Calculated properties

## EuB<sub>2</sub>O<sub>3</sub>F<sub>2</sub> (Pmn2<sub>1</sub>)
r2SCAN meta-GGA results
volume: 9.8 Å³/atom

## half-Heusler LiMgP (F-43m)
r2SCAN meta-GGA results
volume: 17.9 Å³/atom

## YF (P-3m1)
DFT (PBE) results
volume: 19.8 Å³/atom

## Li<sub>2</sub>CrO<sub>3</sub> (C2/c)
r2SCAN+U results
volume: 9.9 Å³/atom

## TlCu<sub>2</sub>Te<sub>2</sub> (I4/mmm)
r2SCAN meta-GGA results
volume: 25.0 Å³/atom

## Hf<sub>3</sub>Fe<sub>4</sub>Si<sub>4</sub> (Immm), non-spin-polarized
DFT (PBE) results
volume: 14.0 Å³/atom

## Re<sub>3</sub>Si<sub>4</sub>As<sub>3</sub> (Im-3m)
DFT (PBE) results
volume: 16.7 Å³/atom

## K<sub>2</sub>Ca<sub>2</sub>Ir<sub>2</sub>O<sub>9</sub> (C2)
r2SCAN meta-GGA results
volume: 13.2 Å³/atom

## AlHTe (P2<sub>1</sub>3)
r2SCAN meta-GGA results
volume: 24.0 Å³/atom

## Zr<sub>2</sub>Ta<sub>3</sub>Si<sub>4</sub> (P2<sub>1</sub>/c)
r2SCAN meta-GGA results
volume: 16.5 Å³/atom

## MgCd<sub>2</sub>MnTe<sub>4</sub> (Pnma)
r2SCAN+rVV10 results
volume: 33.6 Å³/atom

## Ni2MoO4 (Cmmm)
r2SCAN+U results
volume: 11.0 Å³/atom

## CuPdAsS<sub>2</sub> (Cmc2<sub>1</sub>)
DFT (PBE) results
volume: 18.1 Å³/atom

## Ag<sub>2</sub>TcF<sub>6</sub> (P4<sub>2</sub>/mnm)
r2SCAN meta-GGA results
volume: 15.9 Å³/atom

## K<sub>2</sub>Na<sub>8</sub>O<sub>5</sub> (R-3m)
r2SCAN+rVV10 results
volume: 15.7 Å³/atom

## Lu2TaO5(OH) (Pc)
HSE06 hybrid DFT results
volume: 11.5 Å³/atom